According to r2SCAN, tetragonal Re$_{2}$W$_{3}$Hf$_{2}$ [I4/mmm] has a magnetic moment of 0.00 Bohr magnetons per atom.
According to LDA, hexagonal Co$_{3}$Si [P6$_{3}$/mmc] has a magnetic moment of 0.00 Bohr magnetons per atom.
At the HSE06 level, monoclinic Cu$_{2}$GeS$_{3}$ shows a magnetic moment of 0.00 Bohr magnetons per atom.
At the r2SCAN level, rhombohedral GaPr$_{4}$Se$_{3}$ [R$\bar{3}$m] (remark: 4f moments left out) shows a magnetic moment of 0.00 Bohr magnetons per atom.